Calculated properties

crystal & symmetry & case & method & remark & result \\
\hline
gaseous Cu(OH)(iPr-amd) & - & name: (N,N'-diisopropylacetamidinato)(hydroxo)copper & binary-encounter-Bethe (BEB) theory on G0W0 levels//ωB97X-D3(BJ) & not checked against measurements & Maxwellian EII rate coefficient at kT_e = 2 eV 7.6e-16 m³/s; Maxwellian EII rate coefficient at kT_e = 3 eV 5.7e-15 m³/s; Maxwellian EII rate coefficient at kT_e = 5 eV 3.6e-14 m³/s; Maxwellian EII rate coefficient at kT_e = 10 eV 1.9e-13 m³/s \\
gas-phase dissociative electron attachment e⁻ + GaCl2(iPr-amd) → GaCl2⁻ + iPr-amd & - & iPr-amd: N,N'-diisopropylacetamidinato & B2GP-PLYP-D3(BJ)//ωB97X-D3(BJ) & not checked against measurements & 0 K thermochemical threshold energy 1.49 eV \\
B-Nb2O5 & - & nitrogen interstitial & r²SCAN & this charge state isn't settled & Q_Bader(N), q = +3 0.60 e; Q_Bader(N), q = 0 -0.42 e; Q_Bader(N), q = -1 -0.64 e; Q_Bader(N), q = -3 -1.36 e \\
single Cl-for-O substitution in an amorphous oxide with cation composition In:Ga:Zn = 4:1:1 & - & O site with Zn–O = 2.02 Å and In–O = 2.16, 2.16, 2.39 Å before defect formation & HISS & a learned potential made the glass; not checked against measurements; one site in one model & Fermi level, counted upwards from the conduction band minimum, at which the ion takes two electrons and parts into a neutral O vacancy and a distant ion (charge +1) 0.31 eV \\
zinc-blende Zn0.67Mg0.33O doped with 8.33% Na on the cation sublattice and compensated by 4.17% vacancies on the O sublattice & - & fully relaxed, single Zn28Mg16Na4O46 SQS & r2SCAN+rVV10 & not checked against measurements & unit-cell edge length a 4.585 Å \\
wurtzite-structure ZnS with 4.17% of its cation sites occupied by Cd & - & fully relaxed, one Zn46Cd2S48 SQS, uniform switching through the layered hexagonal (P6_3/mmc) structure & HSE06 on r2SCAN+rVV10 geometries & - & calculated bandgap (at the transition state) 2.56 eV \\
bare 4H-SiC(11-20) & - & Si atom (in C2H6ClSi; bonded to 2 C and Cl, and to C of the surface) of reacted SiMe3Cl (split into C2H6ClSi (on C and Si) and CH3 (on Si)), coverage 0.93 per nm² & r2SCAN ΔSCF on r2SCAN+rVV10 geometries & not checked against measurements; other products may be lower & shift of the silicon 2p3/2 binding energy from that of silicon bonded to 3 C and one Cl in trimethylsilyl chloride vapour 0.15 eV; initial-state contribution to the Si 2p3/2 core-level binding-energy shift relative to Si bonded to 3 C and Cl in gaseous SiMe3Cl 1.91 eV; ΔE_FS(Si 2p3/2) relative to Si bonded to 3 C and Cl in gaseous SiMe3Cl -1.76 eV \\
wurtzite ZnO & P63mc, no. 186 & sodium substituting for zinc neighboring sulfur substituting for oxygen, charge +1, atom: O with 1 S at 1.73 Å, 2 Zn at 2.06 to 2.08 Å and 1 Na at 2.19 Å, 1.6 Å from the defect & HSE06 ΔSCF on r2SCAN geometries & such values missed their lab check & O 1s XPS chemical shift relative to the defect-free host 1.70 eV \\
hexagonal La2O3 & - & yttrium substituting for lanthanum, charge +1, spin 1/2, about C1 symmetry, nucleus: O with 5 La at 2.77 to 2.85 Å, 1 Y at 2.92 Å and 6 O at 2.96 to 3.14 Å, with the most spin & HSE & - & site-projected net spin of p character (PAW sphere) 0.669 electrons \\
ordered Hf0.5Zr0.5O2 & Pc, no. 7 & aluminum substituting for zirconium neighboring a hydrogen interstitial, polar orthorhombic phase, Hf and Zr in alternate (001) planes, charge +1, spin 1/2, about C1 symmetry, nucleus: Hf with 7 O at 2.05 to 2.27 Å, 2.11 Å from the atom with the most spin & PBEsol on HSE06 geometries & a lower, rearranged state exists & atomic spin population (Voronoi partitioning) -0.006 electrons \\
near-interface Ga dangling bond with three N back-bonds at SiO2 on both polar faces of Al0.25Ga0.75N & - & 0.6 Å into the Al0.25Ga0.75N from interface 1, the metal face, (0001), of Al0.25Ga0.75N against SiO2, total charge 0, reaction: among the atoms of Ga• + NH3, a step that breaks N-H and forms Ga-H & LC-ωPBE & one path at one site in one model; not checked against measurements & E_IS relative to neutral DB + NH3(g) -1.21 eV; FS energy referenced to the separated reactants, neutral dangling bond and gas-phase NH3 0.17 eV \\
O-site F dopant in a-InGaZnO4 & - & - & HISS & a learned potential made the glass; not checked against measurements & SD over sites of the energy of incorporation from ½F2 into an existing oxygen vacancy (charge +2 before, +1 after, Fermi level at the conduction band edge) 0.44 eV \\
the reaction Ru(Me-amd)2(CO)2(g) + 4 H2O(g) → Ru(s) + 4 HCN(g) + 6 CO(g) + 11 H2(g) & - & Me-amd: N,N'-dimethylacetamidinate & ωB97M-V with measured sublimation enthalpies & this method missed its lab check & ΔH(298 K) of reaction 11.60 eV \\
β-Si3N4(0001) with surface densities of 6.0 nm⁻² for NH2 and 6.0 nm⁻² for NH & - & band of the antisymmetric deformation of CH3 bonded to N (8 modes per cell) at the reacting site before the step N-Hf(NH2)(NMe2)2* + NH3 → N-Hf(NH2)2(NMe2)* + HNMe2 (earlier: Hf(NMe2)4 binds at N-H and loses NMe2 as HNMe2, then NH3 replaces the grafted group's NMe2 with NH2, releasing HNMe2), 1.5 nm² per periodic cell & rev-vdW-DF2 & such values missed their lab check in r2SCAN+rVV10 & ω_harm (intensity-weighted mean) 1429 cm-1 \\
reaction Al(acac)I* → Al(acac)* + I* on Al-terminated NiAl(100) & - & acac: acetylacetonate & optB88-vdW//rev-vdW-DF2 & this method puts whole depositions too far uphill & energy of reaction with all species adsorbed separately 0.35 eV \\
amorphous ternary oxide containing gallium and zinc in a mole ratio of 2 to 1 & - & Ga atom (neighbours O at 1.82, 1.84 and 1.88 Å; H at 1.58 Å; nearest metal Zn at 2.90 Å; 1.58 Å from the defect) at an O vacancy with one H 4.1 Å away (charge -1; as H on metal; the missing O was bonded to 2 Ga and 1 Zn; the metals nearest to the vacant site are Zn at 1.3 Å, Ga at 1.4 Å, Ga at 2.5 Å, Ga at 3.3 Å and Ga at 3.7 Å) & LAK on r2SCAN geometries & such values missed their lab check; a learned potential made the glass; metals trap two of the electrons; includes a lasting rearrangement of the glass & ⁷¹Ga quadrupole coupling C_Q (eQV_zz/h) 10.7 MHz; electric field gradient asymmetry parameter 0.72 \\
surface-fluorinated (-111)-oriented monoclinic HfO2 (fluorine areal density 18.3 nm⁻²) & - & surface Hf atom (bonded to 3 O and 4 F, and to O of the adsorbate; 2.1 Å below the adsorbate-free surface's top heavy atom) beside intact adsorbed CoCp(CO)2, θ = 0.76 nm⁻² & r2SCAN ΔSCF on r2SCAN+rVV10 geometries & its lab check passed, but had no case like this; the surface is metastable, as it has a lower form; a bond of the surface opens; less sure, as electrons probably drifted into a level that the hole pulls down; less sure for a transition metal in a compound & XPS chemical shift of Hf 4f7/2 from the substrate component 0.63 eV; final-state term of ΔE_B(Hf 4f7/2) relative to the substrate peak -0.11 eV \\
elementary step Hf(NH3)Br2* → Hf(NH2)Br2* + H* at the Hf/N-terminated (100) surface of HfN & - & - & harmonic transition-state theory on rev-vdW-DF2 & this method missed its lab check on barriers; the barrier may be too low, as DFT didn't follow the whole path & log10(k_f/s⁻¹) at 200 °C 7.2; log10(k_f/s⁻¹) at 300 °C 8.0; log10(k_f/s⁻¹) at 400 °C 8.7; log10 of the reverse reaction rate per site in s⁻¹ at unit coverages and 300 °C -1.5 \\
diamond(100)-(2×1), with one H on each dimer atom & - & recoil ejection of CH from the surface, COM kick to CH along the outward normal, 3 C-C bonds to slab, group's C at depth 1.01 Å from topmost atom, A_cell = 1.01 nm², T = 0 K & r²SCAN & Bader's method divides the host's own bonds unreliably & pre-recoil Bader charge Q_B of the C that receives the kick 0.02 e; average QTAIM charge of the C atoms directly bonded to it before the impulse 0.02 e \\
amorphous Si2N2O surface bearing 1.7 NH2 groups, 3.4 OH groups and 3.4 NH groups per square nanometer & - & etch step (*N)(*O)2SiF + HF(g) + NH3(g) → (*N)(*O)SiF2 + *OH + NH3(g) (HF breaking the Si-O back bond, with NH3 as the proton's relay), at the Si initially bonded to F (1.59 Å), O (1.62 Å), O (1.62 Å) and N (1.70 Å), breaking its 1.62 Å bond, 1.18 nm² cell & r2SCAN+rVV10 & its edge-sharing tetrahedra may be unusually reactive; one patch of a glass that a learned potential made; one site of one small amorphous model; the surface is metastable, as it has a lower form & d(Si–F) of the new bond in the product 1.58 Å; d(O–H) of the new bond in the product 0.97 Å \\
the gas-phase protolysis MoH2(EtCp)2 + CH3OH → MoH2(CH3O)(EtCp) + EtCpH & - & EtCpH: 1-ethylcyclopentadiene & transition-state theory with Eckart tunneling on PW6B95-D3(BJ)//ωB97X-D3(BJ) & the same calculation in ωB97M-V missed its lab check on rates; part of the path wasn't followed, so the barrier may be higher & log10 k_HPL at 100 °C (k in cm³/molecule/s) -38.3; log10 k_HPL at 200 °C (k in cm³/molecule/s) -33.5; log10 k_HPL at 300 °C (k in cm³/molecule/s) -30.3; log10 k_HPL at 400 °C (k in cm³/molecule/s) -28.0 \\
hydroxylated α-cristobalite SiO2(101) (single silanols, 4.9 OH/nm²) & - & band of the torsion of OH bonded to Si (one mode per cell) at the reacting site after the step O-SiMe3* + Sn(NMe2)4 → O-Sn(NMe2)3* + SiMe3(NMe2) (earlier: SiMe3(NMe2) binds at O-H and loses NMe2 as HNMe2), 1.6 nm² per periodic cell & GGA-PBEsol & such values missed their lab check in r2SCAN+rVV10; the product may have lower forms & band position (harmonic approximation) 880 cm-1 \\
the aqueous cleavage of the Ge-N bond of GeF3-NHGe(OH)3 (a cluster model of the oxidised surface of a nitride of Ge) by HF with H3O⁺ & - & 3 further explicit waters, etchant at 1 mol/L, its parts already together, an alternative to the lowest path found, associative path & ωB97M-V/C-PCM//B3LYP-D4 & this method missed its lab check; rough, as a constrained structure stands in for a saddle & Gibbs energy of activation at 25 °C taken as the largest increase from the reactants or any preceding minimum 42.9 kJ mol⁻¹ \\
abstraction reaction Ta(CH3)3Cl2 + OH → Ta(CH2)(CH3)2Cl2 + H2O in the gas phase & - & - & transition-state theory with Eckart tunneling on r2SCAN-D4//ωB97X-D3(BJ) & not checked against measurements; overstated, as the saddle lies below the reactants; the pair may be trapped as a complex & log10 k_HPL at 100 °C (k in cm³/molecule/s) -9.3; log10 k_HPL at 200 °C (k in cm³/molecule/s) -9.2; log10 k_HPL at 300 °C (k in cm³/molecule/s) -9.2; log10 k_HPL at 400 °C (k in cm³/molecule/s) -9.4 \\
SiH3CH3_ad → CH3_ad + SiH3_ad on Cl-precovered NbSi2(10-12) (Si-term., 9.1 Cl_ad/nm²) & - & slab cell with a surface area of 1.53 nm² & RPBE//rev-vdW-DF2 & the surface itself rearranges; an adsorbed state may be short-lived; the layer has a lower arrangement that the search missed; the layer rearranges into a lower form than its reference; the search may have missed a lower arrangement of the layer; may include a further rebuilding of the surface; only an estimate, as no saddle converged; the reactant is unbound in this method, so this means little & activation energy from the adsorbed reactant 2.10 eV \\
alpha-AlF3 & - & gold interstitial & G0W0@r2SCAN + r2SCAN relaxation energies & a lower state may be missing; spin-orbit coupling matters here, and is left out; less sure for a partly filled d or f shell; a charge may not be stable; the host's gap may be too narrow; the guest may have taken a host atom's site; not converged with the cell's size; not checked against measurements & (0/−) thermodynamic transition level above the valence band edge 9.02 eV \\
gaseous Ir(acac)(cod) & - & name: (acetylacetonato)(1,5-cyclooctadiene)iridium & binary-encounter-Bethe (BEB) theory on G0W0 levels//ωB97X-D3(BJ) & not checked against measurements & Maxwellian EII rate coefficient at kT_e = 2 eV 2.5e-15 m³/s; Maxwellian EII rate coefficient at kT_e = 3 eV 1.5e-14 m³/s; Maxwellian EII rate coefficient at kT_e = 5 eV 7.8e-14 m³/s; Maxwellian EII rate coefficient at kT_e = 10 eV 3.6e-13 m³/s \\
YAl3N4 & Cm & Sr on Al's site, an ordered alloy, on the 2a site with 4 N neighbours at a mean 1.96 Å & DD-RSH-CAM & a lower state may be missing; this method missed its lab check on levels & 300 K emission peak width (FWHM) for capture of a CBM electron by the 0 charge state 0.76 eV \\
polar Pca2_1 Hf0.5Zr0.5O2(001) slab between the Ti faces of two TiN(111) electrodes shorted together & - & 8 cation planes thick, ordered alloy, rock-salt TiN strained to fit the film, abrupt single-domain model, polarization counted from cubic fluorite, with Zr in place of all the outermost cations at its top interface, at the bottom electrode & spin-polarized r2SCAN+rVV10 on geometries relaxed without spin & the same calculation in r2SCAN+rVV10 missed its lab check; electrons in the film probably pin an interface's barrier; includes any change in the interface's bonding & n-type SBH difference between polarization states (away from minus toward the electrode) 0.40 eV \\
ZB InP & - & phosphorus self-interstitial, spin magnetic moments of 0 and 1 μB in charge states +3 and +2, respectively & HSE & one charge is never the lowest (negative U); one vibration describes it poorly; such values missed their lab check & Huang–Rhys S of the final charge state +3 after a vertical transition at the geometry of charge state +2 27; accepting-mode phonon energy ħΩ for charge state +3, along the +3/+2 configuration coordinate 22 meV; Huang–Rhys S of the final charge state +2 after a vertical transition at the geometry of charge state +3 41; accepting-mode phonon energy ħΩ for charge state +2, along the +3/+2 configuration coordinate 17 meV; 0 K emission peak width (FWHM) for capture of a CBM electron by the +3 charge state 0.18 eV \\
an extra Sb atom in amorphous Ta39Al14N47 & - & relaxed from the largest voids, mean over sites & r²SCAN & a learned potential made the glass & Sb Bader charge in the transition state for the lowest-barrier migration hop -1.00 e; V_Bader(Sb) at the lowest-barrier saddle point 27.0 Å^3; magnetic moment of Sb at the saddle point of the jump with the lowest migration barrier 0 μ_B; minimum Sb–neighbour separation at the saddle point of the most facile hop 2.59 Å \\
supported cluster of 6 manganese atoms on bare β-Mo2N(001) & - & most favorable stacked or standing-up configuration & GGA-PBEsol & - & r_min(Mn-Mn) within the cluster 2.34 Å; nearest-neighbor distance to a surface N atom 1.89 Å; Q_Bader of the cluster 0.76 e; Hirshfeld-partitioned net spin moment on the supported cluster 13.8 μ_B; E_adh (vs. isolated cluster at its as-adsorbed geometry, positive if bound) 13.58 eV \\